4H-carborundum (#186), P_C–C_i, at the h site of C, total magnetic moment 1 μ_B for q = 0 and 0 μ_B for q = -1
functional: DD-r2SCAN
remark: such values missed their lab check
vertical emission energy for radiative capture of an electron by the defect in charge state 0: 0.62 eV
vertical excitation energy from the defect level to the CBM, initial charge state -1: 1.47 eV
vertical emission energy for radiative hole capture at charge state -1: 2.03 eV
vertical photoionization energy for hole emission from charge state 0: 2.88 eV

alpha-aluminum(III) oxide, point defect Te_O, total magnetic moment 0 μB for q = +2 and 1 μB for q = +1
functional: hybrid DFT (HSE06)
remark: such energies were too low in their lab check
vertical emission energy for radiative capture of an electron by the defect in charge state +2: 2.75 eV
vertical excitation energy from the defect level to the CBM, initial charge state +1: 6.25 eV
vertical emission energy for radiative hole capture at charge state +1: 1.86 eV
vertical photoionization energy for hole emission from charge state +2: 5.36 eV

monoclinic HfO2 (P21/c), Ti on Hf's site next to interstitial H, net spin 1 μB at charge 0 and 0 μB at charge -1, in a metastable form at charge 0
functional: hybrid DFT (HSE06)
remark: one charge is never the lowest (negative U); a lower electronic state was found; the host also self-traps holes; such energies were too low in their lab check
vertical emission energy for radiative hole capture at charge state -1: 1.13 eV

beta-gallium sesquioxide (#12), S_O–V_Ga, Ga site with 4 O neighbours at a mean 1.84 Å and O site with 3 Ga neighbours at a mean 1.87 Å, magnetic moment 1 μ_B at q = 0 and 0 μ_B at q = -1
functional: DD-r2SCAN
remark: the same atoms are lower as another defect; such values missed their lab check
vertical emission energy for radiative capture of an electron by the defect in charge state 0: 0.48 eV
vertical excitation energy from the defect level to the CBM, initial charge state -1: 3.16 eV

cubic diamond (carbon), point defect C_i, total magnetic moment 1 μB for q = +1 and 0 μB for q = 0
functional: HISS
remark: the spin is unsure; may be a broken-symmetry spin state; such values missed their lab check
vertical emission energy for radiative capture of an electron by the defect in charge state +1: 4.59 eV
vertical excitation energy from the defect level to the CBM, initial charge state 0: 4.90 eV
vertical emission energy for radiative hole capture at charge state 0: 1.12 eV
vertical photoionization energy for hole emission from charge state +1: 1.43 eV

quartz (silicon(IV) oxide) (#154), As_Si–Zr_Si, total magnetic moment 1 μB for q = 0 and 0 μB for q = -1
functional: HISS
remark: one charge is never the lowest (negative U); such values missed their lab check
vertical emission energy for radiative capture of an electron by the defect in charge state 0: 2.32 eV
vertical excitation energy from the defect level to the CBM, initial charge state -1: 6.59 eV
vertical emission energy for radiative hole capture at charge state -1: 2.39 eV
vertical photoionization energy for hole emission from charge state 0: 6.66 eV

c-elemental silicon, point defect Si_i, net spin moment: 1 μB for charge +1, 0 μB for charge 0, metastable defect configuration for charge 0
functional: DD-r2SCAN
remark: one charge is never the lowest (negative U); such values missed their lab check
vertical emission energy for radiative capture of an electron by the defect in charge state +1: 0.25 eV
vertical excitation energy from the defect level to the CBM, initial charge state 0: 0.88 eV
vertical emission energy for radiative hole capture at charge state 0: 0.27 eV
vertical photoionization energy for hole emission from charge state +1: 0.90 eV

baddeleyite (zirconium(IV) oxide), point defect As_O, oxygen site having 3 zirconium neighbours, mean distance 2.09 Å, excess of spin-up over spin-down worth 1 μB at charge +2 and 0 μB at charge +1
functional: hybrid DFT (HSE06)
remark: it has rearranged away from the named sites; one charge is never the lowest (negative U); such energies were too low in their lab check
vertical emission energy for radiative capture of an electron by the defect in charge state +2: 1.63 eV
vertical excitation energy from the defect level to the CBM, initial charge state +1: 3.58 eV

cubic Y2O3 (Ia-3), Mn on Y's site, on the Y site with 6 O neighbours at a mean 2.28 Å, net spin 3 μB at charge +1 and 4 μB at charge 0
functional: hybrid DFT (HSE06)
remark: such energies were too low in their lab check
vertical emission energy for radiative capture of an electron by the defect in charge state +1: 2.08 eV
vertical excitation energy from the defect level to the CBM, initial charge state 0: 5.22 eV